{"compound": "Ba5Sm8Mn4O21", "space_group": "I4/m", "method": "r²SCAN+U", "rms displacement along one axis at 298 K (Ba) [Å]": 0.094, "rms displacement along one axis at 298 K (Sm) [Å]": 0.065, "rms displacement along one axis at 298 K (Mn) [Å]": 0.074, "rms displacement along one axis at 298 K (O) [Å]": 0.093}